Computed values

Task: estimate the HSE06 (relaxed in HSE06) result for O interstitial in amorphous InGaZnO4 (at a site where it rests at charge 0 as a peroxide ion, with O bonded to Ga at 1.86 Å, Ga at 2.25 Å, and O bonded to Zn at 1.92 Å) (remark: a learned potential made the glass; not checked against measurements, and a related check on crystals missed; one site in one model; includes a lasting rearrangement of the glass).
Answer: transition level below conduction band (0/-1) 1.25 eV, transition level below conduction band (-1/-2) 1.36 eV, transition level above valence band (0/-2) 1.21 eV, transition level above valence band (0/-1) 1.27 eV and transition level above valence band (-1/-2) 1.15 eV